Simulation summary

PET-MAD-S 1.6 (machine-learned potential) run on Hf3TiCr2Si4 (Amm2, No. 38), -1% [100] uniaxial strain finished: strain energy E_s = 0.909 meV atom⁻¹, uniaxial stress (tension positive) = -1.830 GPa
GFN1-xTB (tight binding) run on SC16 gallium(III) arsenide, under biaxial strain of +0.8% in the (001) plane finished: strain energy E_s = 0.986 meV atom⁻¹, average in-plane stress (tensile positive) = 0.871 GPa
DFT (PBEsol) run on CdSnAsSb (Cc, No. 9), -2% [001] uniaxial strain finished: strain energy E_s = 2.362 meV atom⁻¹, uniaxial stress (tension positive) = -1.169 GPa
MACE-MPA-0 (machine-learned potential) run on ZrNbVN3 (Imm2, No. 44), under biaxial strain of -2.4% in the (001) plane finished: strain energy E_s = 15.13 meV atom⁻¹, average in-plane stress (tensile positive) = -9.771 GPa
MACE-MPA-0 (machine-learned potential) run on MoRu3Ni2 (Amm2), +1% uniaxial strain along [100] finished: strain energy E_s = 1.543 meV atom⁻¹, uniaxial stress (tension positive) = 3.682 GPa
MEAM (force field) run on V3Co (Pm-3n), -2% uniaxial strain along [001] finished: strain energy E_s = 2.627 meV atom⁻¹, uniaxial stress (tension positive) = -3.271 GPa
N12 run on CuHg2InS4 (Cm, No. 8), (100) in-plane biaxial strain of -3.6%, no out-of-plane cell relaxation finished: strain energy E_s = 28.50 meV atom⁻¹, average in-plane stress (tensile positive) = -5.479 GPa
MACE-MPA-0 (machine-learned potential) run on RhPt2AlGa (Cmmm, No. 65), under biaxial strain of -1.2% in the (100) plane finished: strain energy E_s = 2.303 meV atom⁻¹, average in-plane stress (tensile positive) = -1.976 GPa
BEEF-vdW run on Sb4TeSe3Cl4 (P3m1, No. 156), (0001) in-plane biaxial strain of -2.4%, no out-of-plane cell relaxation finished: strain energy E_s = 6.088 meV atom⁻¹, average in-plane stress (tensile positive) = -1.331 GPa
PET-OMat-S+D3(BJ) (machine-learned potential) run on kesterite copper zinc tin selenide, under biaxial strain of +0.75% in the (110) plane finished: strain energy E_s = 0.870 meV atom⁻¹, average in-plane stress (tensile positive) = 0.803 GPa
ADP (force field) run on Ta7Cu6 (R-3m, No. 166), under biaxial strain of +0.5% in the (0001) plane finished: strain energy E_s = 0.647 meV atom⁻¹, average in-plane stress (tensile positive) = 1.332 GPa
PET-MAD-S 1.6 (machine-learned potential) run on ordered BaMg0.75Zn0.25 (P4/mmm, No. 123), under biaxial strain of +1.2% in the (001) plane finished: strain energy E_s = 0.993 meV atom⁻¹, average in-plane stress (tensile positive) = 0.336 GPa
DFT (PBEsol) run on Ir7RhNi2 (P3m1, No. 156), +1.5% [0001] uniaxial strain finished: strain energy E_s = 3.732 meV atom⁻¹, uniaxial stress (tension positive) = 5.925 GPa
hybrid DFT (HSE06) run on Mo3Te4 (R-3), +2% uniaxial strain along [0001] finished: strain energy E_s = 0.752 meV atom⁻¹, uniaxial stress (tension positive) = 0.592 GPa
GFN1-xTB (tight binding) run on RuCoNi2Si8 (R-3m, No. 166), -3% [1-100] uniaxial strain finished: strain energy E_s = 3.223 meV atom⁻¹, uniaxial stress (tension positive) = -2.367 GPa
SCAN run on chalcopyrite copper aluminium diselenide (I-42d, No. 122), -0.5% [001] uniaxial strain finished: strain energy E_s = 0.104 meV atom⁻¹, uniaxial stress (tension positive) = -0.285 GPa
PET-OMat-S (machine-learned potential) run on Ta2Nb2SiC2 (R3m, No. 160), under biaxial strain of -1.2% in the (0001) plane finished: strain energy E_s = 3.663 meV atom⁻¹, average in-plane stress (tensile positive) = -3.537 GPa
PET-OMAD-S (machine-learned potential) run on ordered Cs0.75Na0.25Te (Immm, No. 71), +1.6% strain along the [001] axis, no transverse cell relaxation finished: strain energy E_s = 1.118 meV atom⁻¹, uniaxial stress (tension positive) = 0.473 GPa
DFT (PBEsol) run on In2Al2BP5 (Cm, No. 8), under biaxial strain of -2.4% in the (010) plane finished: strain energy E_s = 13.38 meV atom⁻¹, average in-plane stress (tensile positive) = -4.408 GPa
MACE-MPA-0 (machine-learned potential) run on Pd3In7 (Im-3m, No. 229), -1.2% [001] uniaxial strain finished: strain energy E_s = 0.933 meV atom⁻¹, uniaxial stress (tension positive) = -1.128 GPa
DFT (PBEsol) run on Mn2AgAl3 (P4/mmm, No. 123), -4.5% strain along the [001] axis, no transverse cell relaxation (remark: doubtful) finished: strain energy E_s = 11.62 meV atom⁻¹
EAM (force field) run on TiAl2 (Cmmm, No. 65), (100) in-plane biaxial strain of +2.25%, no out-of-plane cell relaxation finished: strain energy E_s = 4.726 meV atom⁻¹, average in-plane stress (tensile positive) = 1.852 GPa
PET-OMat-S (machine-learned potential) run on D019 WCo3 (P63/mmc), +1.2% biaxial strain in the (0001) plane finished: strain energy E_s = 5.353 meV atom⁻¹, average in-plane stress (tensile positive) = 6.118 GPa
DFT (r2SCAN) run on CsUO3Br (P21/m, No. 11), +3% [010] uniaxial strain finished: strain energy E_s = 5.000 meV atom⁻¹, uniaxial stress (tension positive) = 2.129 GPa